Computed values

Zr2WMoN4 [Cm], +1% (001) biaxial strain; LAK; calculated E_gap 0.00 eV
NbTa5IrPt [Pmm2]; vdW-DF-cx; calculated E_gap 0.00 eV